DFT results

Formula & Symmetry & Case & Functional & Remark & Result & measured \\
\hline
orthorhombic indium(I) sulfide & Cmcm & -4.5% biaxial strain in the (001) plane & HSE12s & - & lowest Γ-point phonon frequency excluding acoustic modes (imaginary reported as negative) -67.64 1/cm & - \\
NbRhCo4 & F-43m & - & r²SCAN+rVV10 & - & formation energy per atom -0.17 eV per atom & - \\
tetragonal AlB2N3 & I-4m2 & - & QSGW & - & calculated band gap 5.39 eV & - \\
B20 RuGe & P213 & +0.75% biaxial strain in the (111) plane & r²SCAN & without LO-TO splitting & highest optical phonon frequency at Γ 298 1/cm & - \\
orthorhombic tantalum pentoxide & Cmmm & +5.4% shear strain between [100] and [010] & r²SCAN & - & lowest Γ-point phonon frequency excluding acoustic modes (imaginary reported as negative) -27.19 1/cm & - \\
trigonal TiSi2C3 & P3m1 & -0.5% biaxial strain in the (10-10) plane & PET-OMAD-S+D3(BJ) (machine-learned potential) & - & atomic volume 10.9 Å^3/atom & - \\
thortveitite-type scandium disilicate & - & -2.4% biaxial strain in the (001) plane & PBEsol & - & strain energy Es 10.02 meV per atom; average in-plane stress (tensile positive) -5.937 GPa & - \\
tetragonal YNiLiSi2 & I-4m2 & - & MACE-MPA-0 (machine-learned potential) & without LO-TO splitting & highest optical phonon frequency at Γ 502 1/cm & - \\
Ca2AlSn3Ge4 & Cm & - & PBEsol & doubtful: the cell and its end members may not have kept one structure & mixing energy relative to CaAl2Ge2 and CaSn2Ge2 in the P-3m1 structure 28.62 meV per atom & - \\
GeS & P3m1 & +1% biaxial strain in the (0001) plane & r²SCAN+rVV10 & without LO-TO splitting & highest optical phonon frequency at Γ 370 1/cm & - \\
orthorhombic BaPb3S4 & Cmmm & - & LDA & - & calculated band gap 0.79 eV & - \\
AlB2-type scandium diboride & P6/mmm & - & r²SCAN & - & DOS near EF (about ±0.2 eV) 0.281 states/eV per atom; ⟨vF⟩ 6.309 10⁵ m/s & - \\
tetragonal CaAuZn2Ge & I4mm & - & HSE06 & - & atomic volume 19.7 Å^3/atom & - \\
trigonal SrAlGaGe2O8 & P3 & - & PBEsol & - & calculated band gap 3.32 eV & - \\
orthorhombic HfVB4 & Pmmm & 1 + 1 superlattice & r²SCAN & - & mean Hf–neighbor distance (12 nearest neighbors) 2.433 Å & - \\
hexagonal ScMo2B6 & P6/mmm & - & r²SCAN-L & - & formation energy per atom -0.54 eV per atom & - \\
monoclinic SrMg2Zn2 & C2/m & - & LDA & - & DOS near EF (about ±0.2 eV) 0.627 states/eV per atom & - \\
orthorhombic Cu2GeS2Se & Imm2 & +0.5% biaxial strain in the (001) plane & HSE06 & doubtful & calculated band gap 0.72 eV & - \\
hexagonal CaNiZn4 & P-6m2 & - & r²SCAN & - & resistivity ρ at 300 K 17.3 μΩ·cm & - \\
trigonal MgTlBiCl6 & P312 & +1.2% biaxial strain in the (11-20) plane & r²SCAN+rVV10+SOC & - & atomic volume 30.1 Å^3/atom & - \\
Ti2MnRu & Fm-3m & - & PBEsol & - & net magnetic moment μ 0.09 μB/atom & - \\
cubic diamond (carbon) & - & +2.4% uniaxial strain along [111], other dimensions held & GFN1-xTB (tight binding) & - & calculated band gap 5.50 eV & unstrained C (diamond, Fd-3m): band gap = 5.33 eV \\
B2Al4P5As & P3m1 & - & SevenNet-0 (machine-learned potential) & - & B0 91 GPa & - \\
InGaBi2S2 & Cm & - & HSE06+D3(BJ) & - & calculated minimum direct band gap 0.758 eV; hole effective mass (harmonic mean over directions) 0.200 m_e; shear modulus (VRH average) 14.55 GPa; VRH Young's modulus 36.82 GPa; Hill-averaged Poisson ratio 0.266 & - \\
monoclinic CaCdH2O2F2 & Pm & - & SevenNet-0 (machine-learned potential) & - & formation energy per atom -2.11 eV per atom & - \\
Ga3BP4 & P-4m2 & +2.25% biaxial strain in the (001) plane & MACE-MPA-0+D3(BJ) (machine-learned potential) & - & atomic volume 18.1 Å^3/atom & - \\
orthorhombic Mo2VN3 & Amm2 & - & PBEsol & - & atomic volume 9.4 Å^3/atom & - \\
ZrRu2Si & Fm-3m & -3% uniaxial strain along [001] & BLYP & - & strain energy Es 13.31 meV per atom; tension-positive uniaxial stress -9.130 GPa & - \\
monoclinic CuHg2InSe4 & Cm & - & PBEsol & - & shear modulus (VRH average) 17.01 GPa; VRH Young's modulus 46.10 GPa; Hill-averaged Poisson ratio 0.355; isotropic aggregate VP 3.274 km s⁻¹; transverse acoustic velocity vT in polycrystalline form 1.551 km s⁻¹; θD from elastic constants 174.7 K & - \\
orthorhombic GeNb3C3Sn & Pmm2 & - & r²SCAN+rVV10 & - & lowest Γ-point phonon frequency excluding acoustic modes (imaginary reported as negative) 39.03 1/cm & - \\
monoclinic KAg2SbSe3S & Cm & - & AM05+SOC & - & calculated minimum direct band gap 0.679 eV & - \\
tetragonal In4Co & I4/m & on the lattice of Mg4Co & PBEsol & - & lowest Γ-point phonon frequency excluding acoustic modes (imaginary reported as negative) 62.61 1/cm & - \\